DFT results

formula & space group & case & functional & theoretical energy gap [eV] \\
\hline
TiSnS4 & P21/c & (001) surface, 9.1 Å film & HSE06 & 0.87 \\
GaAg2Ca(100) surface & Pnma, #62 & film 11.6 angstroms in thickness & LDA & 0.00 \\
CuS2C2O6F6 & P-1, #2 & 2D slab, 2-layer stack & HSE06+D3(BJ) & 3.90 \\
MgCa5(110) surface & P4/mmm, #123 & film 8.4 angstroms in thickness & HSE06 & 0.00 \\
Hf2In5 & P4/mbm & - & r2SCAN+SOC & 0.00 \\
Mo2P3As & Cm & (010) surface, 7.9 Å film & HSE06 & 0.00 \\
RhLa2MgO6(010) surface & P21/c, #14 & film 5.6 angstroms in thickness & HSE06 & 1.72 \\
Al5Ni2Co3 & P4/mmm, #123 & - & HSE06 & 0.00 \\
In2Al3P5 & C2 & (100) surface, 13.3 Å film & HSE06 & 1.74 \\
RhSrF6(11-20) surface & R-3m, #166 & film 3.6 angstroms in thickness & HSE06 & 2.49 \\
AuPd2Hf2(001) surface & Cmcm, #63 & film 9.7 angstroms in thickness & HSE06 & 0.00 \\
YGeS(101) surface & P4/nmm, #129 & film 13.7 angstroms in thickness & HSE06 & 0.00 \\
AlInCu2Se4 & I-42m, #121 & - & HSE06 & 1.21 \\
CdAl2Ag3Ba3Ge6 & F222, #22 & - & vdW-DF2 & 0.00 \\
In3P2As & P63mc, #186 & - & mBEEF & 0.70 \\
Cu2Ag & I4/mmm, #139 & - & r2SCAN+SOC & 0.00 \\